Relaxed structures from a DFT study of these cases:
- the reaction Hf(SCH3)2* + F* + CH3SH(g) → Hf(SCH3)3* + HF(g) at a top Hf atom (originally bonded to 6 F; already out on the surface, 6.3 Å from its lattice site) on fluorinated monoclinic HfO2(-111), with 18.3 F per nm²
- the reaction Hf(SCH3)3* + F* → Hf vacancy + HfF(SCH3)3(g) at a top Hf atom (originally bonded to 6 F; already out on the surface, 6.3 Å from its lattice site) on fluorinated monoclinic HfO2(-111), with 18.3 F per nm²
- the reaction Hf* + 4 F* → Hf vacancy + HfF4(g) at a top Hf atom (originally bonded to 6 F; already out on the surface, 6.3 Å from its lattice site) on fluorinated monoclinic HfO2(-111), with 18.3 F per nm²
- the reaction Hf* + 4 F* + 3 CH3SH(g) → Hf vacancy + HfF(SCH3)3(g) + 3 HF(g) at a top Hf atom (originally bonded to 6 F; already out on the surface, 6.3 Å from its lattice site) on fluorinated monoclinic HfO2(-111), with 18.3 F per nm²
- a top Hf atom (originally bonded to 6 F; already out on the surface, 6.3 Å from its lattice site) carrying 2 SCH3 (the surface has 2 F fewer) on fluorinated monoclinic HfO2(-111), with 18.3 F per nm²
- a top Hf atom (originally bonded to 6 F; already out on the surface, 6.3 Å from its lattice site) carrying 3 SCH3 (the surface has 3 F fewer) on fluorinated monoclinic HfO2(-111), with 18.3 F per nm²

They can include metastable forms and reference structures, such as a clean host or a free molecule. Learned potentials proposed many of the starting structures, and made any amorphous part.

A slab (C3F45H9Hf36O48S3), relaxed in r2SCAN+rVV10 with the first 48 atoms held:
144
Lattice="11.8704 0 0 -4.9449 11.0328 0 0 0 30" pbc="T T F"
F 9.338 1.95 6.002
F 3.736 5.632 6
F -1.868 9.308 6
F 6.496 1.331 6.55
F 0.893 5.012 6.549
F 7.156 8.689 6.55
F 2.478 2.904 6.79
F 8.741 6.584 6.793
F 3.136 10.257 6.793
F -0.059 2.375 6.91
F 6.208 6.051 6.912
F 0.603 9.726 6.913
F 7.902 3.656 7.112
F 2.297 7.333 7.113
F -3.308 11.009 7.113
F 10.588 0.273 7.436
F 4.982 3.952 7.436
F -0.624 7.63 7.437
O 4.238 0.622 7.831
Hf 9.644 2.478 7.787
O -1.368 4.301 7.831
Hf 4.039 6.155 7.787
O 4.898 7.978 7.832
Hf -1.566 9.832 7.787
Hf 6.326 0.195 8.047
Hf 0.721 3.875 8.045
Hf 6.986 7.552 8.046
Hf 3.796 2.488 8.232
Hf -1.809 6.166 8.234
Hf 4.457 9.844 8.233
F 8.348 0.873 8.5
F 2.743 4.551 8.499
F -2.862 8.229 8.502
Hf 0.484 0.349 8.714
Hf 6.749 4.027 8.713
Hf 1.143 7.705 8.713
F 1.806 2.053 8.871
O 5.873 2.157 8.941
F 8.072 5.729 8.873
O 0.267 5.835 8.941
F 2.467 9.407 8.875
O 6.533 9.512 8.942
O -0.677 2.062 9.205
O 5.588 5.74 9.205
O -0.017 9.419 9.206
O 8.494 3.226 9.455
O 2.889 6.904 9.455
O -2.716 10.583 9.456
O 3.794 2.922 10.186
O -1.793 6.537 10.174
O 4.478 10.297 10.16
O 6.572 0.218 10.48
O 0.98 3.842 10.511
O 7.284 7.573 10.466
O 0.226 0.24 10.783
O 6.472 3.945 10.815
O 0.869 7.611 10.821
Hf 5.448 2 11.124
Hf -0.073 5.621 11.102
Hf 6.159 9.325 11.092
O 4.865 7.78 11.165
O 4.18 0.427 11.286
Hf -0.326 2.23 11.309
Hf 5.97 6.011 11.272
Hf 0.368 9.685 11.324
O 9.565 1.698 11.503
Hf 8.514 3.507 11.506
O -1.356 4.041 11.469
O 4.045 5.361 11.538
Hf 2.926 7.147 11.501
Hf -2.691 10.832 11.516
O -1.574 9.055 11.563
Hf 8.327 0.114 11.677
Hf -2.846 7.478 11.688
Hf 2.758 3.801 11.779
O 1.759 1.881 12.045
O 8.031 5.56 11.968
O 2.418 9.242 11.972
O 7.194 1.936 12.316
O 1.669 5.576 12.318
O -3.976 9.286 12.351
O -1.152 6.528 12.598
O 5.094 10.185 12.618
O 4.429 2.843 12.726
O -0.376 1.41 13.293
O 6.023 6.392 13.306
O 0.507 10.121 13.374
O 3.369 7.479 13.493
O 8.557 3.711 13.632
O -2.399 10.98 13.679
O -3.168 7.291 13.803
O 8.065 0.091 13.871
O 2.268 3.581 13.935
F 0.862 7.494 13.883
Hf 1.416 1.672 14.116
Hf 7.688 5.511 14.083
Hf 2.247 9.139 14.074
F 6.263 3.831 14.333
F -0.02 4.941 14.255
Hf 7.697 2.087 14.444
Hf 5.303 11.021 14.445
Hf -1.131 6.77 14.56
F 6.352 8.745 14.554
Hf -3.38 9.182 14.664
F 5.673 1.43 14.755
Hf 4.273 3.371 14.762
O 3.958 5.32 14.803
Hf 1.881 5.634 14.787
O -1.335 8.731 14.828
O 9.578 1.75 15.039
Hf 4.862 7.155 14.967
F -4.539 10.91 15.038
F 4.088 9.255 15.088
Hf -0.613 10.657 15.135
F 3.219 1.658 15.349
F 9.34 5.549 15.413
F 6.58 6.036 15.681
F 2.652 7.33 15.739
F 1.185 9.621 15.723
F 0.361 2.299 15.782
F 0.277 6.566 16.001
F -2.449 10.422 16.119
F 1.971 4.544 16.343
F 8.199 8.18 16.266
F 4.834 3.325 16.582
F 4.984 7.532 16.832
F 4.771 0.214 16.894
Hf 10.377 2.555 16.896
S 7.84 3.073 16.893
F -0.889 4.351 16.969
S 5.229 11.001 17.081
H -4.391 10.404 17.733
H 7.316 0.93 17.938
H 6.329 9.041 17.898
C 6.481 10.107 18.046
C 7.051 1.967 18.128
H 5.98 2.116 18.051
H 7.438 2.277 19.095
H 6.328 10.379 19.087
S 10.679 2.259 19.268
H 0.13 4.303 19.355
H -1.557 4.597 19.827
C -0.718 3.91 19.908
H -0.452 3.781 20.955

A slab (C3F45H9Hf36O48S3), relaxed in r2SCAN+rVV10 with the first 48 atoms held:
144
Lattice="11.8704 0 0 -4.9449 11.0328 0 0 0 30" pbc="T T F"
F 9.338 1.95 6.002
F 3.736 5.632 6
F -1.868 9.308 6
F 6.496 1.331 6.55
F 0.893 5.012 6.549
F 7.156 8.689 6.55
F 2.478 2.904 6.79
F 8.741 6.584 6.793
F 3.136 10.257 6.793
F -0.059 2.375 6.91
F 6.208 6.051 6.912
F 0.603 9.726 6.913
F 7.902 3.656 7.112
F 2.297 7.333 7.113
F -3.308 11.009 7.113
F 10.588 0.273 7.436
F 4.982 3.952 7.436
F -0.624 7.63 7.437
O 4.238 0.622 7.831
Hf 9.644 2.478 7.787
O -1.368 4.301 7.831
Hf 4.039 6.155 7.787
O 4.898 7.978 7.832
Hf -1.566 9.832 7.787
Hf 6.326 0.195 8.047
Hf 0.721 3.875 8.045
Hf 6.986 7.552 8.046
Hf 3.796 2.488 8.232
Hf -1.809 6.166 8.234
Hf 4.457 9.844 8.233
F 8.348 0.873 8.5
F 2.743 4.551 8.499
F -2.862 8.229 8.502
Hf 0.484 0.349 8.714
Hf 6.749 4.027 8.713
Hf 1.143 7.705 8.713
F 1.806 2.053 8.871
O 5.873 2.157 8.941
F 8.072 5.729 8.873
O 0.267 5.835 8.941
F 2.467 9.407 8.875
O 6.533 9.512 8.942
O -0.677 2.062 9.205
O 5.588 5.74 9.205
O -0.017 9.419 9.206
O 8.494 3.226 9.455
O 2.889 6.904 9.455
O -2.716 10.583 9.456
O 3.807 2.925 10.187
O -1.784 6.567 10.172
O 4.471 10.268 10.165
O 6.586 0.214 10.464
O 1.007 3.875 10.538
O 7.274 7.562 10.463
O 0.22 0.245 10.814
O 6.481 3.935 10.82
O 0.871 7.6 10.824
Hf 5.464 1.993 11.111
Hf -0.074 5.64 11.113
Hf 6.169 9.327 11.086
O 4.876 7.783 11.222
O 4.199 0.421 11.278
Hf -0.287 2.292 11.316
O -1.39 4.09 11.347
Hf 5.971 5.997 11.282
Hf 0.359 9.677 11.305
O 9.576 1.691 11.499
Hf 8.536 3.49 11.501
O 4.035 5.367 11.524
Hf 2.934 7.149 11.52
Hf -2.681 10.832 11.513
O -1.581 9.038 11.55
Hf 8.339 0.109 11.668
Hf -2.851 7.465 11.691
Hf 2.772 3.792 11.787
O 1.843 1.831 11.991
O 8.026 5.549 11.985
O 2.382 9.235 11.977
O 7.196 1.887 12.334
O 1.681 5.588 12.37
O -3.991 9.24 12.353
O -1.173 6.529 12.624
O 5.123 10.249 12.626
O 4.485 2.875 12.725
O -0.31 2.178 13.289
O 5.974 6.263 13.343
O 0.409 10.03 13.378
O 3.407 7.577 13.542
O 8.561 3.657 13.641
O -2.4 10.955 13.645
O -3.219 7.268 13.831
O 2.28 3.547 13.929
O 3.034 11.008 13.861
F 0.82 7.423 13.964
Hf 1.356 1.706 14.091
Hf 7.677 5.456 14.089
Hf 2.115 9.104 14.089
F -0.097 4.91 14.261
Hf 7.72 2.003 14.438
F -4.768 10.91 14.397
F 6.343 3.729 14.538
F 6.108 8.689 14.545
Hf -1.19 6.76 14.593
Hf -3.494 9.191 14.606
Hf 5.025 10.656 14.579
F 5.63 1.352 14.7
Hf 4.297 3.286 14.759
O 3.902 5.224 14.81
Hf 1.797 5.503 14.816
O -1.462 8.718 14.925
O 9.61 1.522 15.021
Hf 4.787 7.014 15.033
Hf -0.739 10.638 15.119
F 3.204 1.645 15.332
F 9.312 5.517 15.447
F 3.805 9.26 15.442
F 6.572 5.974 15.711
F 1.059 9.576 15.74
F 2.609 7.126 15.791
F 0.417 1.966 15.945
F -2.73 10.533 16.008
F 0.181 6.459 16.059
F 7.927 8.302 16.23
F 1.851 4.375 16.345
F 5.751 10.786 16.488
F 4.845 3.269 16.591
F 4.577 0.142 16.907
F 4.938 7.447 16.878
Hf 10.451 1.891 17.031
S 7.901 1.975 16.988
S -1.292 4.118 17.895
H 6.71 3.563 18.331
H 5.954 1.945 18.355
C 6.89 2.494 18.395
H 0.991 3.495 18.527
H 6.939 9.933 18.596
H 0.66 5.227 18.714
H 5.189 9.746 18.813
C 0.26 4.227 18.858
S 10.844 1.007 19.22
C 6.085 10.222 19.203
H 7.467 2.244 19.282
H 0.015 4.059 19.904
H 6.244 9.915 20.234

A slab (C3F45H9Hf36O48S3), relaxed in r2SCAN+rVV10 with the first 48 atoms held:
144
Lattice="11.8704 0 0 -4.9449 11.0328 0 0 0 30" pbc="T T F"
F 9.338 1.95 6.002
F 3.736 5.632 6
F -1.868 9.308 6
F 6.496 1.331 6.55
F 0.893 5.012 6.549
F 7.156 8.689 6.55
F 2.478 2.904 6.79
F 8.741 6.584 6.793
F 3.136 10.257 6.793
F -0.059 2.375 6.91
F 6.208 6.051 6.912
F 0.603 9.726 6.913
F 7.902 3.656 7.112
F 2.297 7.333 7.113
F -3.308 11.009 7.113
F 10.588 0.273 7.436
F 4.982 3.952 7.436
F -0.624 7.63 7.437
O 4.238 0.622 7.831
Hf 9.644 2.478 7.787
O -1.368 4.301 7.831
Hf 4.039 6.155 7.787
O 4.898 7.978 7.832
Hf -1.566 9.832 7.787
Hf 6.326 0.195 8.047
Hf 0.721 3.875 8.045
Hf 6.986 7.552 8.046
Hf 3.796 2.488 8.232
Hf -1.809 6.166 8.234
Hf 4.457 9.844 8.233
F 8.348 0.873 8.5
F 2.743 4.551 8.499
F -2.862 8.229 8.502
Hf 0.484 0.349 8.714
Hf 6.749 4.027 8.713
Hf 1.143 7.705 8.713
F 1.806 2.053 8.871
O 5.873 2.157 8.941
F 8.072 5.729 8.873
O 0.267 5.835 8.941
F 2.467 9.407 8.875
O 6.533 9.512 8.942
O -0.677 2.062 9.205
O 5.588 5.74 9.205
O -0.017 9.419 9.206
O 8.494 3.226 9.455
O 2.889 6.904 9.455
O -2.716 10.583 9.456
O 3.791 2.92 10.185
O -1.791 6.539 10.174
O 4.477 10.289 10.163
O 6.572 0.216 10.474
O 0.98 3.846 10.516
O 7.284 7.572 10.467
O 0.224 0.239 10.787
O 6.472 3.942 10.815
O 0.872 7.61 10.821
Hf 5.444 1.998 11.117
Hf -0.072 5.624 11.102
Hf 6.162 9.326 11.099
O 4.872 7.779 11.172
O 4.183 0.426 11.293
Hf -0.33 2.233 11.314
Hf 5.973 6.007 11.272
Hf 0.368 9.682 11.325
O 9.557 1.695 11.491
Hf 8.515 3.506 11.501
O -1.36 4.045 11.462
O 4.041 5.363 11.529
Hf 2.931 7.15 11.503
Hf -2.69 10.825 11.518
O -1.572 9.05 11.557
Hf 8.328 0.108 11.672
Hf -2.847 7.476 11.69
Hf 2.754 3.806 11.776
O 1.756 1.875 12.041
O 8.037 5.56 11.964
O 2.414 9.243 11.975
O 7.184 1.924 12.315
O 1.674 5.583 12.327
O -3.973 9.278 12.35
O -1.149 6.529 12.6
O 5.098 10.194 12.63
O 4.43 2.862 12.72
O -0.407 1.471 13.301
O 6.016 6.338 13.313
O 0.499 10.092 13.379
O 3.408 7.519 13.49
O 8.539 3.694 13.615
O -2.385 10.983 13.673
O -3.17 7.276 13.808
O 8.05 0.087 13.871
O 2.248 3.573 13.93
F 0.867 7.476 13.902
Hf 1.405 1.662 14.102
Hf 7.696 5.49 14.085
Hf 2.243 9.135 14.084
F -0.032 4.924 14.253
Hf 7.647 2.076 14.425
F 6.266 3.804 14.388
Hf 10.205 0.003 14.466
F 6.343 8.678 14.537
Hf -1.136 6.762 14.562
F 5.613 1.415 14.693
Hf -3.397 9.155 14.693
Hf 4.25 3.356 14.751
O 3.936 5.311 14.79
Hf 1.86 5.607 14.802
O -1.347 8.718 14.844
F -4.551 10.891 14.919
Hf 4.864 7.137 14.963
O 9.532 1.756 15.079
Hf -0.633 10.652 15.132
F 4.074 9.293 15.159
F 3.185 1.668 15.363
F 9.348 5.533 15.417
F 6.587 5.996 15.691
F 2.634 7.324 15.724
F 1.175 9.616 15.73
F 0.355 2.209 15.82
F 0.259 6.526 16.017
F -2.479 10.423 16.112
F 1.962 4.507 16.349
F 8.189 8.148 16.281
F 4.845 3.315 16.561
F 4.946 7.439 16.844
F 4.769 0.238 16.875
S 7.873 2.627 16.936
Hf 10.403 2.427 16.965
F -0.939 4.244 17.015
S 5.688 10.81 17.076
H 3.255 10.736 17.415
H 4.098 9.229 17.882
C 4.132 10.315 17.903
H 6.599 4.2 18.233
H 6.022 2.526 18.426
C 6.897 3.164 18.362
H 4.179 10.676 18.928
H 7.547 3.035 19.225
S 10.558 2.191 19.362
H -0.395 4.435 19.555
H 9.71 4.454 19.727
C -1.249 3.916 19.981
H -1.152 3.862 21.063

A slab (C3F45H9Hf36O48S3), relaxed in r2SCAN+rVV10 with the first 48 atoms held:
144
Lattice="11.8704 0 0 -4.9449 11.0328 0 0 0 30" pbc="T T F"
F 9.338 1.95 6.002
F 3.736 5.632 6
F -1.868 9.308 6
F 6.496 1.331 6.55
F 0.893 5.012 6.549
F 7.156 8.689 6.55
F 2.478 2.904 6.79
F 8.741 6.584 6.793
F 3.136 10.257 6.793
F -0.059 2.375 6.91
F 6.208 6.051 6.912
F 0.603 9.726 6.913
F 7.902 3.656 7.112
F 2.297 7.333 7.113
F -3.308 11.009 7.113
F 10.588 0.273 7.436
F 4.982 3.952 7.436
F -0.624 7.63 7.437
O 4.238 0.622 7.831
Hf 9.644 2.478 7.787
O -1.368 4.301 7.831
Hf 4.039 6.155 7.787
O 4.898 7.978 7.832
Hf -1.566 9.832 7.787
Hf 6.326 0.195 8.047
Hf 0.721 3.875 8.045
Hf 6.986 7.552 8.046
Hf 3.796 2.488 8.232
Hf -1.809 6.166 8.234
Hf 4.457 9.844 8.233
F 8.348 0.873 8.5
F 2.743 4.551 8.499
F -2.862 8.229 8.502
Hf 0.484 0.349 8.714
Hf 6.749 4.027 8.713
Hf 1.143 7.705 8.713
F 1.806 2.053 8.871
O 5.873 2.157 8.941
F 8.072 5.729 8.873
O 0.267 5.835 8.941
F 2.467 9.407 8.875
O 6.533 9.512 8.942
O -0.677 2.062 9.205
O 5.588 5.74 9.205
O -0.017 9.419 9.206
O 8.494 3.226 9.455
O 2.889 6.904 9.455
O -2.716 10.583 9.456
O 3.796 2.917 10.184
O -1.795 6.54 10.174
O 4.473 10.291 10.164
O 6.575 0.21 10.485
O 0.977 3.843 10.506
O 7.279 7.574 10.468
O 0.227 0.24 10.781
O 6.473 3.944 10.817
O 0.871 7.616 10.821
Hf 5.455 1.997 11.126
Hf -0.081 5.621 11.1
Hf 6.156 9.329 11.096
O 4.865 7.781 11.189
O 4.181 0.428 11.299
Hf -0.332 2.23 11.303
Hf 5.973 6.011 11.273
Hf 0.371 9.684 11.33
O 9.564 1.693 11.492
Hf 8.511 3.5 11.507
O -1.358 4.04 11.469
O 4.046 5.365 11.534
Hf 2.924 7.15 11.497
Hf -2.691 10.827 11.514
O -1.573 9.056 11.562
Hf 8.329 0.113 11.691
Hf -2.849 7.481 11.695
Hf 2.762 3.806 11.767
O 1.758 1.884 12.039
O 8.035 5.563 11.967
O 2.428 9.235 11.991
O 7.196 1.924 12.323
O 1.666 5.579 12.309
O -3.978 9.285 12.349
O -1.157 6.533 12.597
O 5.092 10.188 12.625
O 4.445 2.863 12.717
O -0.383 1.393 13.284
O 6.03 6.378 13.316
O 0.514 10.115 13.377
O 3.329 7.422 13.512
O 8.555 3.698 13.61
O -2.422 10.984 13.681
O -3.172 7.3 13.816
O 8.075 0.092 13.899
O 2.28 3.592 13.909
F 0.847 7.5 13.883
Hf 1.409 1.686 14.086
Hf 7.712 5.497 14.081
Hf 2.24 9.132 14.089
F -0.007 4.959 14.244
F 6.289 3.82 14.415
Hf 7.701 2.093 14.477
Hf 5.288 11.017 14.466
Hf -1.131 6.785 14.561
F 6.365 8.771 14.569
F 5.637 1.432 14.696
Hf 1.901 5.664 14.738
Hf -3.383 9.201 14.684
Hf 4.27 3.355 14.754
O 3.976 5.31 14.826
O -1.341 8.745 14.823
Hf 4.873 7.137 14.958
O 9.604 1.758 15.083
F 4.104 9.215 15.054
Hf -0.609 10.672 15.145
F -4.549 10.967 15.108
F 3.182 1.666 15.345
F 9.378 5.51 15.378
F 0.315 2.488 15.673
F 6.618 6.028 15.691
F 1.167 9.607 15.728
F 2.634 7.343 15.75
F 0.265 6.553 16.003
F -2.437 10.428 16.132
F 1.953 4.576 16.308
F -3.663 8.19 16.281
F 4.814 3.265 16.575
F 4.983 7.473 16.831
F 4.793 0.252 16.881
S 7.939 2.696 16.937
Hf 10.555 2.402 16.979
S 5.079 10.91 17.131
H 6.646 4.576 17.714
H -4.492 10.426 17.744
H 6.309 8.99 17.856
C 6.401 10.056 18.043
S -1.472 4.574 18.06
C 7.017 3.66 18.164
F -0.031 1.874 18.278
H 0.746 5.45 18.363
H 6.193 3.054 18.524
H 7.734 3.884 18.951
C 0.084 4.845 18.977
H 6.245 10.27 19.097
H 0.564 3.9 19.217
H -0.166 5.381 19.89

A slab (C3F45H9Hf36O48S3), relaxed in r2SCAN+rVV10 with the first 48 atoms held:
144
Lattice="11.8704 0 0 -4.9449 11.0328 0 0 0 30" pbc="T T F"
F 9.338 1.95 6.002
F 3.736 5.632 6
F -1.868 9.308 6
F 6.496 1.331 6.55
F 0.893 5.012 6.549
F 7.156 8.689 6.55
F 2.478 2.904 6.79
F 8.741 6.584 6.793
F 3.136 10.257 6.793
F -0.059 2.375 6.91
F 6.208 6.051 6.912
F 0.603 9.726 6.913
F 7.902 3.656 7.112
F 2.297 7.333 7.113
F -3.308 11.009 7.113
F 10.588 0.273 7.436
F 4.982 3.952 7.436
F -0.624 7.63 7.437
O 4.238 0.622 7.831
Hf 9.644 2.478 7.787
O -1.368 4.301 7.831
Hf 4.039 6.155 7.787
O 4.898 7.978 7.832
Hf -1.566 9.832 7.787
Hf 6.326 0.195 8.047
Hf 0.721 3.875 8.045
Hf 6.986 7.552 8.046
Hf 3.796 2.488 8.232
Hf -1.809 6.166 8.234
Hf 4.457 9.844 8.233
F 8.348 0.873 8.5
F 2.743 4.551 8.499
F -2.862 8.229 8.502
Hf 0.484 0.349 8.714
Hf 6.749 4.027 8.713
Hf 1.143 7.705 8.713
F 1.806 2.053 8.871
O 5.873 2.157 8.941
F 8.072 5.729 8.873
O 0.267 5.835 8.941
F 2.467 9.407 8.875
O 6.533 9.512 8.942
O -0.677 2.062 9.205
O 5.588 5.74 9.205
O -0.017 9.419 9.206
O 8.494 3.226 9.455
O 2.889 6.904 9.455
O -2.716 10.583 9.456
O 3.798 2.892 10.188
O -1.787 6.598 10.167
O 4.472 10.297 10.172
O 6.603 0.185 10.504
O 1.01 3.87 10.519
O 7.262 7.555 10.484
O 0.22 0.276 10.797
O 6.479 3.936 10.818
O 0.883 7.622 10.82
Hf 5.49 1.982 11.121
Hf -0.114 5.66 11.123
Hf 6.139 9.336 11.099
Hf -0.279 2.313 11.237
O 4.863 7.774 11.233
O 4.204 0.416 11.298
O -1.391 4.084 11.263
Hf 5.983 5.995 11.291
Hf 0.397 9.669 11.311
Hf 8.534 3.496 11.521
O 4.028 5.358 11.534
Hf 2.935 7.155 11.488
Hf -2.669 10.84 11.483
O 9.665 1.696 11.616
O -1.563 9.054 11.579
Hf -2.842 7.459 11.725
Hf 8.384 0.101 11.765
Hf 2.794 3.78 11.785
O 8.024 5.545 11.992
O 2.469 9.2 12.04
O 1.754 1.833 12.058
O 7.232 1.891 12.305
O 1.643 5.599 12.334
O -3.968 9.294 12.272
O -1.204 6.492 12.638
O 4.485 2.842 12.709
O 5.121 10.178 12.658
F -0.194 2.687 13.319
O 5.978 6.291 13.335
O 0.518 10.03 13.343
O 8.659 3.674 13.598
O 3.274 7.315 13.581
O -2.347 10.974 13.707
O 2.409 3.698 13.911
O -3.269 7.342 13.87
O 8.059 0.026 13.959
F 0.728 7.52 13.952
Hf 7.661 5.396 14.109
Hf 1.446 1.74 14.165
Hf 2.182 9.09 14.154
O 0.211 0.157 14.323
Hf -3.528 9.356 14.436
Hf 7.687 2.112 14.481
F 0.027 5.177 14.511
Hf 2.007 5.721 14.529
F 6.274 8.741 14.565
F 5.662 1.352 14.671
O 6.426 3.802 14.683
Hf -1.258 6.874 14.685
Hf 5.208 10.79 14.689
F 9.761 1.716 14.772
Hf 4.476 3.402 14.773
O -1.533 8.883 14.835
O 4.019 5.321 15.013
Hf 4.916 7.108 15.028
Hf -0.62 10.689 14.974
F 3.315 1.632 15.158
F 4.011 9.106 15.21
F 9.29 5.506 15.439
F 6.738 6.316 15.72
F 2.323 7.421 15.731
F 1.173 9.853 15.746
F 0.954 2.468 15.923
F -3.777 9.44 16.309
F 7.698 1.916 16.368
F 1.787 4.923 16.367
F -0.34 6.945 16.36
F 5.436 10.691 16.566
F -1.031 10.744 16.809
F 4.78 7.332 16.906
S 4.253 3.029 17.254
H 6.322 4.161 17.69
H 4.942 5.298 17.835
Hf 1.542 3.455 17.948
F -0.324 3.794 17.925
C 5.301 4.296 18.045
H 0.857 6.471 18.48
H 2.571 6.952 18.491
H 6.788 10.833 18.769
S 1.763 1.261 18.876
H 11.182 1.481 18.933
H 5.254 4.113 19.115
C 1.761 6.53 19.084
C 0.044 0.75 19.267
S 2.262 4.883 19.727
H 1.571 7.167 19.945
H -0.028 0.625 20.345

A slab (C3F45H9Hf36O48S3), relaxed in r2SCAN+rVV10 with the first 48 atoms held:
144
Lattice="11.8704 0 0 -4.9449 11.0328 0 0 0 30" pbc="T T F"
F 9.338 1.95 6.002
F 3.736 5.632 6
F -1.868 9.308 6
F 6.496 1.331 6.55
F 0.893 5.012 6.549
F 7.156 8.689 6.55
F 2.478 2.904 6.79
F 8.741 6.584 6.793
F 3.136 10.257 6.793
F -0.059 2.375 6.91
F 6.208 6.051 6.912
F 0.603 9.726 6.913
F 7.902 3.656 7.112
F 2.297 7.333 7.113
F -3.308 11.009 7.113
F 10.588 0.273 7.436
F 4.982 3.952 7.436
F -0.624 7.63 7.437
O 4.238 0.622 7.831
Hf 9.644 2.478 7.787
O -1.368 4.301 7.831
Hf 4.039 6.155 7.787
O 4.898 7.978 7.832
Hf -1.566 9.832 7.787
Hf 6.326 0.195 8.047
Hf 0.721 3.875 8.045
Hf 6.986 7.552 8.046
Hf 3.796 2.488 8.232
Hf -1.809 6.166 8.234
Hf 4.457 9.844 8.233
F 8.348 0.873 8.5
F 2.743 4.551 8.499
F -2.862 8.229 8.502
Hf 0.484 0.349 8.714
Hf 6.749 4.027 8.713
Hf 1.143 7.705 8.713
F 1.806 2.053 8.871
O 5.873 2.157 8.941
F 8.072 5.729 8.873
O 0.267 5.835 8.941
F 2.467 9.407 8.875
O 6.533 9.512 8.942
O -0.677 2.062 9.205
O 5.588 5.74 9.205
O -0.017 9.419 9.206
O 8.494 3.226 9.455
O 2.889 6.904 9.455
O -2.716 10.583 9.456
O 3.797 2.887 10.19
O -1.788 6.596 10.166
O 4.472 10.298 10.17
O 6.6 0.19 10.497
O 1.009 3.866 10.52
O 7.262 7.553 10.482
O 0.219 0.276 10.797
O 6.479 3.932 10.818
O 0.881 7.621 10.819
Hf 5.493 1.98 11.114
Hf -0.116 5.659 11.12
Hf 6.138 9.333 11.097
Hf -0.278 2.308 11.246
O 4.863 7.773 11.227
O 4.202 0.421 11.307
O -1.389 4.08 11.27
Hf 5.981 5.993 11.29
Hf 0.394 9.67 11.307
Hf 8.535 3.495 11.522
O 4.024 5.357 11.53
Hf 2.935 7.157 11.486
Hf -2.674 10.843 11.488
O 9.665 1.694 11.621
O -1.564 9.055 11.581
Hf -2.845 7.458 11.724
Hf 8.384 0.097 11.765
Hf 2.785 3.778 11.783
O 8.027 5.541 11.988
O 2.463 9.205 12.03
O 1.755 1.83 12.067
O 7.227 1.886 12.312
O 1.644 5.597 12.327
O -3.973 9.292 12.269
O -1.205 6.489 12.634
O 4.499 2.866 12.713
O 5.117 10.173 12.656
F -0.187 2.682 13.341
O 5.988 6.29 13.328
O 0.524 10.046 13.339
O 8.655 3.673 13.6
O 3.274 7.335 13.57
O -2.364 10.963 13.708
O 2.395 3.682 13.905
O -3.269 7.337 13.865
F 0.723 7.526 13.931
O 8.058 0.018 13.961
Hf 7.659 5.395 14.11
Hf 1.445 1.737 14.203
Hf 2.185 9.09 14.153
O 0.204 0.158 14.337
Hf -3.535 9.349 14.436
Hf 7.69 2.108 14.483
F 0.026 5.169 14.5
Hf 2.007 5.729 14.511
F 6.267 8.739 14.561
F 5.671 1.368 14.736
F 9.763 1.707 14.747
Hf 4.469 3.395 14.74
O 6.428 3.796 14.711
Hf -1.256 6.87 14.68
Hf 5.203 10.777 14.691
O -1.538 8.875 14.832
O 4.023 5.322 14.909
Hf 4.919 7.101 15.032
Hf -0.624 10.672 14.958
F 3.365 1.604 15.114
F 4.01 9.095 15.229
F 9.295 5.502 15.437
F 6.75 6.33 15.711
F 2.312 7.423 15.713
F 1.166 9.84 15.743
F 1.122 2.393 16.034
F 1.821 4.924 16.33
F -0.323 6.938 16.343
F -3.773 9.44 16.306
F 7.715 1.868 16.367
H -1.253 3.411 16.567
F 5.43 10.687 16.566
F 3.911 3.339 16.668
F -1.019 10.754 16.798
F 4.748 7.224 16.904
H 10.622 1.88 17.485
C 10.483 2.957 17.548
H 9.474 3.16 17.901
Hf 2.026 3.533 17.992
H 5.02 1.398 18.138
H 1.223 6.591 18.383
H 2.866 7.291 18.384
S -0.238 3.69 18.761
C 2.129 6.744 18.965
C 4.653 1.714 19.111
S 2.825 1.617 19.178
H 4.996 2.721 19.337
S 2.858 5.153 19.51
H 5.03 1.03 19.869
H 1.883 7.3 19.868
